First-principles data

| formula | symmetry | system | method | remark | result |
|---|---|---|---|---|---|
| NiCu$_2$Al$_2$ | R3m, no. 160 | neutral Al-on-Cu antisite (next to 3 Al, 6 Cu and 3 Ni), calculated in a cell of 35 atoms | DFT-HSE06 | - | electronic DOS in a window of about ±0.4 eV centered on the Fermi energy 0.311 states/eV per atom |
| moncheite (platinum ditelluride) | - | - | MS-PBEl | - | electronic DOS in a window of about ±0.4 eV centered on the Fermi energy 0.396 states/eV per atom |
| ordered PtS$_{0.75}$Se$_{1.25}$ | Pm, no. 6 | 2D sheet, number of layers: 2 | HSE06+D3 | - | calculated VBM–CBM gap 1.19 eV |
| Ti6MoWSi8 | Cmmm | - | DFT (LDA) | - | electronic DOS in a window of about ±0.4 eV centered on the Fermi energy 0.629 states/eV per atom |
| Rh3BSn | I4/mcm | - | DFT-PBEsol | - | electronic DOS in a window of about ±0.4 eV centered on the Fermi energy 0.469 states/eV per atom |
| Fe3AlGe | R-3m | (10-11) surface, 16.8 Å film | DFT-r2SCAN | - | electronic DOS in a window of about ±0.2 eV centered on the Fermi energy 0.483 states/eV per atom; spin polarization around the Fermi energy -15.91 %; largest local magnetic moment (spin contribution) 2.738 Bohr magnetons |
| Al$_6$Ge$_5$ | R$\bar{3}$c, no. 167 | Mg at the Al position, 1 in every 24 substituted | DFT-PBEsol | - | substitution energy E$_{sub}$ 0.11 eV |
| 5H-CaAlSi | - | - | vdW-DF2 | - | electronic DOS in a window of about ±0.4 eV centered on the Fermi energy 0.320 states/eV per atom |
| Zr$_3$NbAl$_{12}$ | P4mm, no. 99 | Sn at the Al position (site 2 of 8), 1 in every 24 substituted | DFT-HSE06 | - | electronic DOS in a window of about ±0.4 eV centered on the Fermi energy 0.264 states/eV per atom |
| ZrTa$_3$C$_4$ | Pmmm, no. 47 | - | DFT-r2SCAN | - | unit cell dimension a 3.188 Å; cell length b 4.522 Å; cell parameter along the c axis 6.393 Å |
| CaLa$_4$Au$_5$(110) slab | P4/mmm, no. 123 | film 10.4 angstroms in thickness | DFT-r2SCAN | - | surface energy σ 0.76 J/m2 |
| Sb2AsTe2 | C2/m | - | r²SCAN+D3(BJ) | - | ρ$_{calc}$ 6.274 g cm⁻³; average nearest-neighbour interatomic distance 2.722 Å; unit cell dimension a 11.81 Å; cell length b 4.173 Å; cell parameter along the c axis 13.57 Å; interaxial angle β in the conventional cell 114.7 degrees |
| Fe4Ni5PtCu2 | I4/mmm | - | DFT-PBEsol | - | net magnetic moment μ 1.10 μB/atom |
| pyrochlore europium stannate | - | - | DFT-r2SCAN | - | electronic DOS in a window of about ±0.4 eV centered on the Fermi energy 0.189 states/eV per atom; spin polarization around the Fermi energy 98.67 %; largest local magnetic moment (spin contribution) 5.904 Bohr magnetons |
| La2ScTe2S2 | I4/mmm | - | MACE-MPA-0 (machine-learned potential) | - | single-crystal elastic constant C44 24.64 GPa; Voigt-Reuss-Hill Poisson ratio ν$_{VRH}$ 0.276; aggregate compressional wave velocity V$_P$ 4.364 km/s; polycrystalline transverse sound velocity 2.429 km/s; θ$_D$ from elastic constants 266.8 K |
| TiTaO4 | P2/c | (001) surface, 10.0 Å film | DFT-r2SCAN | - | largest local magnetic moment (spin contribution) 0.789 Bohr magnetons |
| NiGaSnSiO$_6$ | R3, no. 146 | - | PET-OMat-S (machine-learned potential) | - | Voigt–Reuss–Hill shear modulus 70.35 GPa; VRH-averaged elastic modulus E 183.3 GPa; single-crystal elastic constant C11 288.3 GPa; single-crystal elastic constant C12 139.3 GPa; single-crystal elastic constant C13 75.49 GPa; single-crystal elastic constant C33 251.8 GPa |
| Y$_3$AuZn$_2$(11$\bar{2}$0) slab | P$\bar{3}$m1, no. 164 | film 10.0 angstroms in thickness | DFT-r2SCAN | - | electronic DOS in a window of about ±0.2 eV centered on the Fermi energy 0.640 states/eV per atom |
| Bi$_3$AsS$_6$ | Cmc2$_1$, no. 36 | - | PET-MAD-S 1.6 (machine-learned potential) | - | enthalpy of formation -0.32 eV per atom |
| manganese metagermanate(001) slab | C2/c, no. 15 | film 7.7 angstroms in thickness | DFT-HSE06 | not the ground state | surface energy σ 1.18 J/m2 |
| Pd$_{13}$Cu$_3$ | Amm2, no. 38 | neutral Pd-on-Cu antisite (next to 2 Cu and 10 Pd), Pd-rich case, periodic cell with 32 atoms | DFT-HSE06 | doubtful: it includes the strain energy of another functional's geometry | formation energy E$_f$ -0.03 eV |
| Fe$_8$Ir | I4/mmm, no. 139 | - | DFT-r2SCAN | - | unit cell dimension a 8.694 Å; cell parameter along the c axis 2.895 Å; ρ$_{calc}$ 9.698 g cm⁻³; average nearest-neighbour interatomic distance 2.473 Å; shortest nearest-neighbor distance 2.442 Å |
| SrCdAsI | R-3m | sheet, 2 layers | HSE06+D3 | - | E$_{vac}$ − E$_{VBM}$ 5.92 eV |
| Hf$_5$MoRu$_4$(110) slab | P4/mmm, no. 123 | film 9.1 angstroms in thickness | DFT-r2SCAN | - | average nearest-neighbour interatomic distance 2.728 Å; film thickness measured between the outermost atomic centers 6.969 Å; shortest nearest-neighbor distance 2.656 Å |
| Ba$_3$SiCl$_2$(100) slab | Immm, no. 71 | film 9.4 angstroms in thickness | r²SCAN+SOC | doubtful: it includes the strain energy of another functional's geometry | surface energy σ 0.54 J/m2 |
| IrCo$_3$Ni(11$\bar{2}$0) slab | R3m, no. 160 | film 6.4 angstroms in thickness | DFT-r2SCAN | - | work function Φ 4.52 eV |
| HfZrTi$_2$As$_2$ | Cmcm, no. 63 | - | DFT-HSE06 | - | electronic DOS in a window of about ±0.4 eV centered on the Fermi energy 0.418 states/eV per atom; mixing energy relative to ZrTiAs and HfTiAs in the I4/mmm structure 0.237 meV per atom |
| Bi$_2$Sb$_2$S$_3$Se$_3$ | Pmc2$_1$, no. 26 | - | rVV10 | - | volume per atom 27.5 Å³/atom |
| Ti$_7$Al$_6$ | R$\bar{3}$m, no. 166 | neutral Ti vacancy (16-fold site), Ti-rich case, periodic cell with 52 atoms | PET-MAD-S 1.6 (machine-learned potential) | - | formation energy E$_f$ 2.81 eV |
| WZn$_6$ | Fm$\bar{3}$m, no. 225 | Mg at the Zn position, 1 in every 24 substituted | DFT-PBEsol | - | electronic DOS in a window of about ±0.4 eV centered on the Fermi energy 0.561 states/eV per atom |
| Sc$_4$Ag$_2$InAl(10$\bar{1}$0) slab | R$\bar{3}$m, no. 166 | film 7.0 angstroms in thickness | EV93 | - | work function Φ 3.19 eV |
| SnZn$_2$Sb$_2$(100) slab | I4cm, no. 108 | film 12.5 angstroms in thickness | DFT-PBEsol | - | surface energy σ 0.45 J/m2 |